Calculated properties

Formula & Symmetry & System & Functional & Surface energy σ [J m-2] & experiment \\
\hline
monoclinic Mn2SiGe (100) & P21 & 9.2 Å thick film & GGA-PBE & 1.5 & - \\
stishovite (silica) & - & (001) surface plane, 4.0 Å thick film & CHGNet 0.3.0 (machine-learned potential) & 2.4 & SiO2 (phase not stated): mean surface energy = 0.3 J/m² \\